DFT results

crystal & symmetry & case & functional & remark & result \\
\hline
monoclinic HfO2 & - & nearest-neighbor F_O–Mg_Hf pair, charge 0, spin 1/2, on the O site with 3 Hf at a mean 2.08 Å, about C1 symmetry, nucleus: O with 3 Hf at 2.03 to 2.16 Å, 2.88 Å from the atom with the most spin & r2SCAN on HSE06 geometries & this charge is never the stable one; in a test radical the isotropic part was over 25% off the all-electron value & ¹⁷O hyperfine coupling (Axx + Ayy + Azz)/3 -6.70 MHz; electron–nuclear dipolar coupling constant T for ¹⁷O (A∥ = A_iso + 2T) -6.90 MHz \\
amorphous Ga-Zn oxide (Ga:Zn = 2:1) & - & O atom (of a hydroxyl; neighbours Ga at 1.95 Å (which has 5 O), Zn at 2.10 Å (4 O), Zn at 2.10 Å (5 O); H at 1.000 Å; 1.0 Å from the defect) at interstitial H (charge +1; as a hydroxyl; nearest metals Ga at 2.4 Å, Zn at 2.5 Å, Zn at 2.5 Å, Ga at 2.7 Å and Ga at 2.8 Å) & r2SCAN with half a core hole & such values missed their lab check; a learned potential made the glass & shift in the O K-edge absorption threshold with respect to the same atom without the defect 2.13 eV; O K-edge XANES centroid shift (same atom, with defect minus without) 1.20 eV \\
hexagonal Ti3SiC2 & No. 194 & point defect Sn_Si & r²SCAN & - & Sn Bader charge -0.73 e; μ(Sn) 0 μ_B; defect relaxation volume 7.8 Å^3; minimum Sn-Ti distance 2.76 Å; minimum Sn-Si distance 3.11 Å \\
alpha-Al2O3 & - & point defect C_i, direction-averaged, defect charge -2, carrier-phonon scattering not included & r2SCAN + T-matrix and Boltzmann transport & this method missed its lab check on dopants that give free carriers; the defect's scattering is probably a little low & kL (300 K, defect conc. 1e17 cm⁻³) 39.5 W/m·K; lattice thermal conductivity at 300 K for a defect concentration of 1 × 10¹⁸ cm⁻³ 39.3 W/m·K; κ_lat(300 K) at a defect concentration of 1×10¹⁹ cm⁻³ 37.5 W/m·K; phonon thermal conductivity at 300 K and a defect density of 1 × 10²⁰ cm⁻³ 27.6 W/m·K; lattice thermal conductivity (LTC) with 1 × 10^21 defects/cm^3 at T = 300 K 12.9 W/m·K \\